{"compound": "amorphous In-Ga-Zn oxide (In:Ga:Zn = 3:1:2)", "system": "Zn atom (bonded to 5 O; 3.49 Å from the defect) at an O vacancy (charge 0; the missing O was bonded to 3 In; nearest metals In at 1.9 Å, In at 1.9 Å, In at 2.3 Å, Zn at 3.5 Å and Zn at 3.5 Å)", "method": "HSE06 on r2SCAN geometries", "remark": "such values missed their lab check; a learned potential made the glass; the sign means little, as η is near 1", "zinc-67 quadrupolar coupling C_Q [MHz]": 7.0}
{"compound": "amorphous SrTiO3", "system": "reaction Sr-O + H2 → Sr-H + H-O of one molecule with one Sr-O bond, at one 2.48 Å bond picked as typical, with the attacked Sr bonded to 6 O, and the leaving O to 1 Ti and 3 Sr at angles of 99°, 110° and 149° to the bond, at the transition state", "method": "r2SCAN+rVV10", "remark": "a learned potential made the glass; other bonds change too; reducing the cations instead may be far more favourable; the attacked bond doesn't fully break", "magnitude of the imaginary frequency with all other glass atoms fixed [cm⁻¹]": 313, "distance of the departing oxygen atom from the attacked strontium atom [angstrom]": 3.25, "d(Sr–H) between the attacked atom and the attacking atom from the molecule [angstrom]": 2.41, "distance between the attacking H of the molecule and the transferred H [angstrom]": 1.56, "distance between the leaving O and the transferred H [angstrom]": 0.97}
{"compound": "amorphous InGaZnO_x (In/Ga/Zn molar ratio 4/2/3)", "system": "O atom (bonded to 2 In, 1 Ga and 1 Zn; 2.77 Å from the defect) at an O vacancy with one H 3.7 Å away (charge -1; as H on metal; the missing O was bonded to 1 In, 1 Ga and 2 Zn; the metals nearest to the vacant site are Zn at 1.6 Å, In at 2.0 Å, In at 2.2 Å, Zn at 2.3 Å and Ga at 3.0 Å)", "method": "LAK on r2SCAN geometries", "remark": "such values missed their lab check; a learned potential made the glass; it may ionize in a larger cell; metals trap two of the electrons, and in HSE06 such forms are almost never as stable as charge +1", "C_Q(¹⁷O) [MHz]": 1.74}
{"compound": "reaction Ru(acac)2(CO)2* → Ru(CH3C(O)CC(CH3)O)(acac)(CO)2* + H* on Ru/Si-terminated CsCl-type RuSi(110)", "system": "acac: acetylacetonate", "method": "rev-vdW-DF2", "remark": "this method puts whole depositions too far uphill", "ΔE of reaction with adsorbates at infinite separation [eV]": -0.63}